Calculations on the (100) surface of Zn3BeO4 (space group Pmn21) (ending in ZnBeO2 over O, from the bulk band edges) with HSE06 yield an ionization potential of 7.53 eV. Calculations on Cs6K3AlSb4(0001) (space group P63/mmc) (outermost layer half a plane of Cs, subsurface Sb, from the bulk band edges) with HSE06 yield an ionization potential of 2.48 eV. Calculations on TlGdTe2(10-14) (space group R-3m) (outermost layer Te, subsurface TlGd, from the bulk band edges) with HSE06 yield an ionization potential of 4.03 eV. With r2SCAN, we obtain for chalcopyrite CuAlSe2(102) (outermost layer CuAlSe2, subsurface CuAlSe2, from the bulk band edges) an ionization potential of 5.35 eV. Calculations on Nd2Co(SO4)2(TeO3)2(001) (space group P-1) (outermost layer half a plane of Co, subsurface O, from the bulk band edges) with r²SCAN+U (remark: 4f levels left out) yield an ionization potential of 6.05 eV. With r2SCAN, we obtain for BaCaCuF6(010) (space group Imma) (outermost layer half a plane of F, subsurface Cu, from the bulk band edges) an ionization potential of 6.02 eV. Calculations on Ca2Bi(101) (space group I4/mmm) (outermost layer Ca, subsurface Ca and Bi, from the bulk band edges) with r²SCAN+rVV10 yield an ionization potential of 2.87 eV. With HSE06, we obtain for orthorhombic Zr2WO4(PO4)2(010) (outermost layer 2 O, subsurface 2 O (out of WO2), W (out of WO2) and 2 P, from the bulk band edges) an ionization potential of 11.17 eV. With r2SCAN, we obtain for the (10-10) surface of CaMg5As4 (space group P-3m1) (ending in half a plane of CaMg over Mg2As2, from the bulk band edges) an ionization potential of 3.44 eV. Calculations on Mg2SiO4(10-10) (space group P-3m1) (outermost layer O, subsurface 2 Mg, from the bulk band edges) with HSE06 yield an ionization potential of 6.82 eV. With HSE06, we obtain for BaMg2Bi2(101) (space group I4/mmm) (outermost layer half a plane of Ba, subsurface Mg, from the bulk band edges) an ionization potential of 2.67 eV. Calculations on ordered Sn0.5Ge0.5O2(010) (space group Cmmm) (outermost layer O, subsurface SnGeO2, from the bulk band edges) with r2SCAN yield an ionization potential of 8.05 eV. Calculations on RuSbAs(011) (space group Pmn21) (outermost layer half a plane of Sb, subsurface As, from the bulk band edges) with r2SCAN yield an ionization potential of 5.12 eV. Calculations on the (01-12) surface of Ba3AgUS6 (space group R-3c) (ending in half a plane of BaAg over S, from the bulk band edges) with r²SCAN+rVV10 yield an ionization potential of 3.73 eV. With HSE06, we obtain for the (010) surface of Tb3GaO6 (space group Cmc21) (ending in 2 O over O, from the bulk band edges) (remark: 4f levels left out) an ionization potential of 7.73 eV. With r2SCAN, we obtain for Ba2MgMoO6(111) (space group Fm-3m) (outermost layer half a plane of Mg, subsurface BaO3, from the bulk band edges) an ionization potential of 4.21 eV. With HSE06, we obtain for Rb2AgCl3(100) (space group Pnma) (outermost layer Rb, subsurface Cl, from the bulk band edges) an ionization potential of 6.34 eV. With HSE06, we obtain for La2SnS5(010) (space group Pbam) (outermost layer half a plane of SnS, subsurface S, from the bulk band edges) an ionization potential of 5.40 eV. With r2SCAN, we obtain for CoP2(010) (space group P21/c) (outermost layer P, subsurface Co, from the bulk band edges) an ionization potential of 5.63 eV. With r²SCAN+rVV10, we obtain for the (102) surface of Ba2ErCl7 (space group P21/c) (ending in 2 Cl over Cl, from the bulk band edges) (remark: 4f levels left out) an ionization potential of 7.66 eV. With HSE06, we obtain for Ca3SiO(121) (space group Imma) (outermost layer 2 Ca, subsurface Ca, from the bulk band edges) (remark: The ionisation energy lies outside the usual range, so it may be wrong) an ionization potential of 1.72 eV. Calculations on C11H10Cl2CuIN2S2(100) (space group P-1) (outermost layer Cl, subsurface H, from the bulk band edges) with r²SCAN+rVV10 yield an ionization potential of 4.71 eV. With r²SCAN+rVV10, we obtain for the (110) surface of MnGa2Se4 (space group P-42m) (ending in half a plane of MnSe2 over Se, from the bulk band edges) an ionization potential of 6.12 eV. With HSE06, we obtain for BaGaAlTe4(110) (space group P4/nbm) (outermost layer half a plane of Ba, subsurface Te, from the bulk band edges) an ionization potential of 4.21 eV.